DFT results

We ran DFT-PBEsol on the point defect S_F in cubic calcium fluoride (1 in every 16 substituted) and found that its net spin magnetization integrated over the cell is 1 Bohr magnetons and its maximum site-projected spin moment is 0.406 Bohr magnetons.
We ran DFT-PBEsol on a 2D sheet of zirconium ditelluride (No. 164) (3 monolayers) and found that its electronic density of states near the Fermi level (within about 0.2 eV) is 0.338 states/eV per atom.
When the (100) facet of Sc2AlN3 (No. 36) (16.0 Å thick film) is calculated with DFT-PBEsol, the γ_surf is 1.57 J/m^2.
When the point defect P_S (next to 3 V) in WVS2Se2 (No. 156) (12.5% P doping) is calculated with rev-vdW-DF2, the electronic density of states near the Fermi level (within about 0.4 eV) is 0.350 states/eV per atom, the spin polarization ratio near the Fermi energy is -2.25 %, the net spin magnetization integrated over the cell is 2.463 Bohr magnetons and the maximum site-projected spin moment is 0.697 Bohr magnetons.